- Ti4WZn3 (P4/mmm): r2SCAN DOS at the Fermi level 0.58 per eV per atom
- intermetallic La2Pd2Pt (Immm, No. 71): r2SCAN DOS at the Fermi level 0.52 per eV per atom
- intermetallic Pd3Pt6Ag (P-3m1, No. 164): r2SCAN DOS at the Fermi level 1.46 per eV per atom
- Ti4Fe (I4/mmm): r2SCAN DOS at the Fermi level 0.86 per eV per atom
- Er5S7 (C2/m): r2SCAN DOS at the Fermi level 0.11 per eV per atom
- barium platinum silver nitride Ba2PtAgN (P4/mmm, No. 123): r²SCAN+rVV10 DOS at the Fermi level 0.36 per eV per atom
- intermetallic La2Zn5Ga3 (Ibam, No. 72): r2SCAN DOS at the Fermi level 0.28 per eV per atom
- Ti4FeIr3 (I4/mmm): r2SCAN DOS at the Fermi level 0.49 per eV per atom
- intermetallic Ni3AuZn2 (P4/mmm, No. 123): r2SCAN DOS at the Fermi level 0.40 per eV per atom
- niobium vanadium indium carbide Nb4V2In3C3 (C2/c, No. 15): r2SCAN DOS at the Fermi level 0.51 per eV per atom
- MgIn5Ga2 (I4/mmm): r2SCAN DOS at the Fermi level 0.46 per eV per atom
- intermetallic Fe2IrPt9 (P4/mmm, No. 123): r2SCAN DOS at the Fermi level 0.91 per eV per atom